Formula	Symmetry	System	Functional	Result
Ta2Mo3W3	Pmmn	2 + 2 superlattice	r²SCAN	mean separation ⟨d⟩ between molybdenum and its 8 closest neighbors 2.759 angstrom
monoclinic Pt3PdCoNiSi3Ge3	Pm	1/1 superlattice	MACE-MPA-0 (machine-learned potential)	θ_D from the mean sound velocity 297.5 K